Computed values

TiPtGe (P-43m) by PET-OMat-S (machine-learned potential) -> volume 18.8 Å3/atom
α-lithium nitride, (0001) biaxial strain, ε = -1% by DFT (LDA) -> elastic strain energy 1.166 meV atom⁻¹, average in-plane normal stress (+ tensile, − compressive) -1.813 GPa